MgPbF6 [Fm-3m, no. 225]; r2SCAN meta-GGA; enthalpy of formation: -2.8 eV/atom